First-principles data

| Formula | Space group | Case | Functional | Remark | Result |
|---|---|---|---|---|---|
| Nb2N | P-31m, no. 162 | vacancy-assisted Sn migration, on Nb's site, paired with a vacancy of Nb | optB86b-vdW on r2SCAN geometries | not checked against measurements; activation energies built on it missed their lab check | barrier to migration parallel to the (001) plane 3.51 eV; upper bound on the barrier to 3D long-range migration, Em 3.86 eV; highest saddle-point energy for solute jumps, relative to the most stable solute–vacancy pair 1.10 eV |
| pristine Cu(111) | - | C atom (bonded to H, 2 C and Ir; one of 5 alike) of intact adsorbed (1,3-cyclohexadiene)(methylcyclopentadienyl)iridium, coverage 0.67 per nm² | PBEsol ΔSCF on r2SCAN+rVV10 geometries | its lab check passed, but had no case like this; partly dissociated, with a bond stretched by over 18% | C 1s binding energy (referenced to the Fermi level, calibrated to one measured line) 284.24 eV |
| Sc at the Σ3 (112)[1-10] symmetric tilt grain boundary (coherent twin) in bcc Mo | - | substituting for Mo, 1.37 solute atoms per nm² | r2SCAN | the solute's site lies off the boundary plane | shortest Sc-Mo contact 2.79 Å; Sc solute Bader net charge 1.39 e; normal expansion relative to the clean grain boundary 0.03 Å |
| a-GaZnO (Ga:Zn = 1:1) | - | Ga atom (bonded to 4 O; 3.55 Å from the defect) at interstitial H (charge -1; as H on metal; nearest metals Zn at 1.7 Å, Zn at 1.7 Å, Ga at 3.1 Å, Ga at 3.2 Å and Ga at 3.4 Å) | HSE06 on r2SCAN geometries | such values missed their lab check; a learned potential made the glass; usually not the lowest form at this charge; the sign means little, as η is near 1 | ⁷¹Ga C_Q -14.5 MHz |
| Zn solute at the Al Σ5(310)[001] STGB (fcc) | - | 0.99 solute atoms per nm² | RPBE | the same calculation in r2SCAN missed its lab check | ΔE_seg of the lowest-energy segregation site vs. the most stable bulk Al site (negative = favourable) -0.13 eV |
| bare Ru(0001) surface | - | band of the torsion of CH3 bonded to N (mixed with the skeletal bend at N bonded to two C, Hf and Ru; rock of CH3 bonded to N; the higher in wavenumber of 2 such; one mode per cell) at the reacting site after the step Hf(NMe2)4 → Hf(NMe2)3* + NMe2*, 1.0 nm² cell | rev-vdW-DF2 | not checked against measurements; the product may have lower forms | infrared intensity per cell for polarization perpendicular to the surface 0.7 km/mol |
| CH3CCH2N(CH3)CH3 adsorbed on Al-terminated NiAl(100) | - | - | rev-vdW-DF2 | this method missed its lab check | reaction energy to form it from the gases CH4, NH3 and H2 2.82 eV |
| interstitial Si near the interface of HfO2/SiO2 on Si(001) | - | 2.6 Å into the amorphous SiO2 from interface 1, the upper (001) face of Si against SiO2, bonded to 2 O at charge +2, bonded to 1 O + 2 Si at charge -2 | TASK | one site in one model; shallow levels aren't counted; includes a wider rearrangement of the stack; the defect moves or rebonds away from this site | charge state of lowest formation energy with EF at the silicon valence band edge 0.00 e; defect charge state with the Fermi level at the Si conduction band edge -2 e |
| O interstitial defect in the vicinity of the orthorhombic Hf0.5Zr0.5O2(100)/a-SiO2 interface | - | 1.0 Å into the amorphous SiO2 from interface 2, bonded to 1 O at charge +2, bonded to 1 Hf + 1 Si at charge -2 | HSE06 | one site in one model; includes a wider rearrangement of the stack; the defect moves or rebonds away from this site; its depth differs with its charge; this method missed its lab check; includes rebonding | configuration coordinate displacement ΔQ for the +2/-2 transition 25.0 amu^½ Å |
| a-Ga2O3 | - | O atom (bonded to 3 Ga at 1.88 to 1.96 Å), defect-free, quenched sample 8 | HSE06 on r2SCAN geometries | such values missed their lab check; a learned potential made the glass | C_Q (e²qQ/h) of ¹⁷O 3.33 MHz |
| θ-Al2O3 | C2/m, no. 12 | Al monovacancy (VAl), on the Al site with 4 O neighbours at a mean 1.77 Å, net spin 2 μB at charge +1 and 3 μB at charge 0 | DD-r2SCAN | the spin is unsure | configuration coordinate displacement ΔQ for the +1/0 transition 5.92 amu^½ Å; maximum atomic displacement between charge states +1 and 0 0.92 Å |
| O_i at the SiO2/Al0.25Ga0.75N interface for both polarities of Al0.25Ga0.75N | - | 0.3 Å into the amorphous SiO2 from interface 2, the N face, (000-1), of Al0.25Ga0.75N against SiO2, bonded to 1 Ga + 1 O + 1 Si at charge +2, bonded to 1 Ga + 1 Si at charge -2 | r2SCAN | one site in one model; a metastable level in HSE06; the defect moves or rebonds away from this site; its depth differs with its charge; the same calculation in HSE06 missed its lab check | ε(0/-1) − E_VBM, Al0.25Ga0.75N 2.44 eV |
| a-InGaO (In:Ga = 1:1) | - | O atom (bonded to 1 In and 2 Ga; 3.40 Å from the defect) at interstitial H (charge +1; as a hydroxyl; nearest metals In at 2.5 Å, In at 2.6 Å, In at 2.7 Å, Ga at 2.8 Å and Ga at 2.8 Å) | r2SCAN | not checked against measurements; a learned potential made the glass; includes a lasting rearrangement of the glass; without the cell's charged background, about 0.2 eV higher per unit of positive charge; with the core hole its sign may differ | O 1s binding energy shift in the initial-state approximation, relative to the O mean in the pristine film 0.41 eV; initial-state oxygen 1s core-electron binding energy minus that of the same atom without the defect -0.03 eV |
| O3 on a GaN(10-10) slab terminated by one OH per top Ga atom and one H per top N atom | - | coverage 1.01 per nm², intact | rev-vdW-DF2//r2SCAN+rVV10 | not checked against measurements | ΔE_ads (negative means binding) -0.39 eV |
| freestanding anatase-phase (I41/amd) TiO2 nanosheet with (101) faces and 6 cation layers | - | 2×1 cell, bare, doped with 2 Dy for Ti and 1 O vacancy per 39 Å² cell, dopants in the outermost cation layer | one-shot HSE06 on r2SCAN+rVV10 orbitals and geometries | the same calculation in r2SCAN+rVV10 missed its lab check | Dy segregation energy from the middle of the slab, negative values favourable -0.347 eV per Dy |
| bare monoclinic ZrO2(-111) | - | C atom (bonded to 3 H and C; one of 2 alike) of intact adsorbed acetylacetone (enol), coverage 0.75 per nm² | PBEsol ΔSCF on r2SCAN+rVV10 geometries | not checked against measurements; at best metastable, as a reacted form is lower | core-level shift of C 1s with respect to the C bonded to 3 H and C in gaseous acetylacetone, averaged over 2 such atoms -1.21 eV |
| MnCl2(10-14) surface | - | reaction Mn* + SMe2(g) → Mn(SMe2)* at a top Mn atom (originally bonded to 5 Cl), 1.58 nm² cell | ωB97M-V//r2SCAN+rVV10 | not checked against measurements | reaction energy for uptake of the ligand -0.99 eV |
| hydrogen-terminated germanium (111) with one Ge-H bond per top-layer atom | - | etch step (*Ge)Ge(OH)3 + HF(g) → *GeH + GeF(OH)3(g) (HF breaking the last Ge-Ge back bond; once the site has reacted with 2 H2O), 1.25 nm² cell | r2SCAN+rVV10 | - | Ge-F distance at the transition state (a bond that the reaction forms) 2.19 Å; Ge-H distance at the transition state (a bond that the reaction forms) 1.84 Å; scissile F–H bond length in the transition structure 1.33 Å; scissile Ge–Ge bond length in the transition-state geometry 2.92 Å; ν_imag(TS) (lower bound) 1099 1/cm |
| a free-standing (100) film of 6 cation layers cut from polar orthorhombic (Pca21) Hf0.5Zr0.5O2 | - | polar axis c, Hf and Zr in alternate planes, 1×2 cell, bare, doped with 2 Sm for Hf and 1 O vacancy per 51 Å² cell, dopants in the outermost cation layer at the face with the lower vacuum level before doping | LDA on r2SCAN+rVV10 geometries | the same calculation in r2SCAN+rVV10 missed its lab check; the doped film is only metastable; the doped film is only metastable with the dopants in the middle; includes a rearrangement of a face with the dopants in the middle | dopant segregation energy referenced to the mid-film site, negative when segregation is favored -0.738 eV per Sm |
| a-InGaO (In:Ga = 2:1) | - | In atom (with a share of the trapped electrons; neighbours O at 2.08, 2.11, 2.50 and 2.56 Å; nearest metal In at 2.97 Å; 1.64 Å from the defect) at an O vacancy (charge 0; the missing O was bonded to 4 In; nearest metals In at 1.6 Å, In at 2.2 Å, In at 2.2 Å, In at 2.6 Å and In at 3.6 Å) | r2SCAN | a learned potential made the glass | number of s electrons gained within the atom's sphere on introducing the defect 0.16 |
| hydroxylated MgO(111) surface with 13.1 bridging OH groups per nm² | - | C atom (bonded to 3 H and Ga; one of 3 alike) of intact adsorbed GaMe3, coverage 1.09 per nm² | HSE06 ΔSCF on r2SCAN+rVV10 geometries | its lab check passed, but had no case like this | C 1s binding energy (referenced to the vacuum level of the adsorbate-free surface, calibrated to one measured line) 286.83 eV |
| bixbyite Y2O3 | - | substitutional Sn impurity at the Y site (SnY), charge -2, spin 1/2, on the Y site with 6 O at a mean 2.28 Å, about C3 symmetry, nucleus: Y with 6 O at 2.25 to 2.32 Å, 5.9 Å from the atom with the most spin, mean of 3 alike | DD-PBE0 on HSE06 geometries | this charge is never the stable one | local spin population from Voronoi analysis 0.001 electrons |
| silicon dangling bond back-bonded to three N atoms with an H atom added, near the interface of Si3N4 on the polar faces of GaN | - | 1.0 Å into the amorphous Si3N4 from interface 2, the N face, (000-1), of GaN against Si3N4 | HISS | one site in one model; shallow levels aren't counted; a lower structure may be missing; a form with H as a separate proton is probably lower | charge state stable throughout the band gap of GaN 0.00 e |
| amorphous InGaZnO4 bearing 6.9 OH groups per square nanometer | - | Hf atom (bonded to 4 N, and to O of the surface) of intact adsorbed Hf(NEtMe)4, coverage 0.43 per nm² | r2SCAN ΔSCF on r2SCAN+rVV10 geometries | its lab check passed, but had no case like this; one small patch, and a learned potential made the glass; the surface is metastable, as it has a lower form; its calibration, in a metal, may not carry over; at best metastable, as a reacted form is lower; less sure for a transition metal in a compound | Hf 4f7/2 binding energy (referenced to the vacuum level of the adsorbate-free surface, calibrated to one measured line) 20.21 eV |